Computed values

With DFT-r2SCAN, we obtain for Ga$_2$AgZr in #123 (remark: without LO-TO splitting) a highest optical phonon frequency at Γ of 222 cm⁻¹.

Calculations on AlInRb$_2$S$_4$ in #10 with SevenNet-l3i5 (machine-learned potential) (remark: without LO-TO splitting) yield a highest optical phonon frequency at Γ of 293 cm⁻¹.